Calculated properties

crystal, symmetry, case, method, remark, result
Ag2GeO3(100) surface, #59, 4.6 Å thick, PBE, -, DOS within ~0.2 eV of EF 0.471 states/eV per atom
ordered Si1.5Ge0.5C(100) surface, #119, 4.9 Å thick, PBE, -, DOS within ~0.2 eV of EF 0.340 states/eV per atom
ZrSeTe, #164, -, LDA (VWN), -, DOS within ~0.2 eV of EF 0.270 states/eV per atom
Ni2B, I4/mcm, "(101) surface, 4.8 Å film", PBE+rVV10L, doubtful, DOS within ~0.2 eV of EF 0.520 states/eV per atom
zirconium tantalum carbide (ZrTaC2), #123, "(110)-oriented surface, 6.9 Å thick", PBE, -, DOS within ~0.2 eV of EF 0.289 states/eV per atom
TiNiGeSi, #31, -, PBEsol, -, DOS within ~0.2 eV of EF 0.335 states/eV per atom
vulcanite CuTe, -, -, optB86b-vdW, -, DOS within ~0.2 eV of EF 0.347 states/eV per atom; average Fermi velocity 7.300 10⁵ m/s
cerium copper germanide (CeCu2Ge2), #139, "(100)-oriented surface, 6.2 Å thick", PBEsol, -, DOS within ~0.2 eV of EF 1.941 states/eV per atom; spin polarisation of the electronic states near the Fermi level 67.41 %; maximum local spin moment 0.860 Bohr magnetons
B1 ZrN(001) surface, -, 13.8 Å thick, rVV10, -, DOS within ~0.2 eV of EF 0.312 states/eV per atom
TiCu2Al intermetallic, #99, "(110)-oriented surface, 10.3 Å thick", r2SCAN, -, DOS within ~0.2 eV of EF 0.682 states/eV per atom
rock-salt NbC, Fm-3m, "(001) surface, 9.0 Å film", r2SCAN, -, DOS within ~0.2 eV of EF 0.371 states/eV per atom
TiO, -, "(10-11) film, about 7 Å thick, with Se for the outermost O", AM05, -, DOS within ~0.2 eV of EF 0.696 states/eV per atom
AlW2, Fmmm, "(001) surface, 13.1 Å film", r2SCAN, -, DOS within ~0.2 eV of EF 0.783 states/eV per atom
Heusler MnNi2Sn(110) surface, #225, 8.4 Å thick, r2SCAN, -, DOS within ~0.2 eV of EF 0.569 states/eV per atom; spin polarisation of the electronic states near the Fermi level -31.36 %; maximum local spin moment 3.987 Bohr magnetons
Heusler MnCo2Sb(110) surface, -, 6.3 Å thick, r²SCAN+rVV10, -, DOS within ~0.2 eV of EF 0.608 states/eV per atom; spin polarisation of the electronic states near the Fermi level -1.04 %; maximum local spin moment 3.829 Bohr magnetons
chromium oxide (CrO2), -, "(001) slab, thickness ~7 Å, Se replacing the outermost O atoms", PBEsol, -, DOS within ~0.2 eV of EF 0.515 states/eV per atom; spin polarisation of the electronic states near the Fermi level 79.71 %; maximum local spin moment 2.630 Bohr magnetons
rock-salt VC, Fm-3m, "(001) surface, 6.2 Å film", LDA, -, DOS within ~0.2 eV of EF 0.575 states/eV per atom
ruthenium vanadium oxide (RuVO4), #65, "(100)-oriented surface, 13.0 Å thick", PBEsol, -, DOS within ~0.2 eV of EF 0.565 states/eV per atom
TiVO4, I-4m2, -, PBE, -, DOS within ~0.2 eV of EF 0.546 states/eV per atom; spin polarisation of the electronic states near the Fermi level 95.32 %; maximum local spin moment 0.793 Bohr magnetons
MnRh, Pm-3m, "(110) surface, 4.2 Å film", PW91, -, DOS within ~0.2 eV of EF 1.248 states/eV per atom; spin polarisation of the electronic states near the Fermi level 51.95 %; maximum local spin moment 3.840 Bohr magnetons
hafnium zirconium nitride (HfZr2N3), #71, -, r2SCAN, -, DOS within ~0.2 eV of EF 0.308 states/eV per atom
FeB-type TiSi, Pnma, "(001) surface, 9.9 Å film", PBE, -, DOS within ~0.2 eV of EF 0.847 states/eV per atom
magnesium gallium nitride (MgGaN), #129, -, PBEsol+D3(BJ), -, DOS within ~0.2 eV of EF 0.085 states/eV per atom
Ni3AuIn2, I4mm, "(100) surface, 3.9 Å film", PBEsol, -, DOS within ~0.2 eV of EF 0.998 states/eV per atom
alpha-Ti(0001) surface, #194, 11.5 Å thick, PBEsol, -, DOS within ~0.2 eV of EF 1.419 states/eV per atom
ruthenium nickel silicide (RuNi2Si6), #71, "(001)-oriented surface, 11.6 Å thick", PBEsol, -, DOS within ~0.2 eV of EF 0.397 states/eV per atom
Ru(111) surface, #225, 15.4 Å thick, PBEsol, -, DOS within ~0.2 eV of EF 1.272 states/eV per atom
L10 AuCu, P4/mmm, "(110) surface, 12.3 Å film", r2SCAN, doubtful, DOS within ~0.2 eV of EF 0.252 states/eV per atom
titanium tantalum silicide (TiTaSi2), #187, "(11-20)-oriented surface, 7.3 Å thick", PBEsol, -, DOS within ~0.2 eV of EF 0.779 states/eV per atom
molybdenum rhenium sulfide (MoReS4), #59, "free-standing 2D crystal, 2-layer slab", rev-vdW-DF2, -, DOS within ~0.2 eV of EF 0.471 states/eV per atom
molybdenum cobalt sulfide (Mo2CoS4), #12, "(100)-oriented surface, 11.3 Å thick", PBE, -, DOS within ~0.2 eV of EF 0.626 states/eV per atom
NiCu2 intermetallic, #12, "(100)-oriented surface, 11.4 Å thick", LDA, -, DOS within ~0.2 eV of EF 0.951 states/eV per atom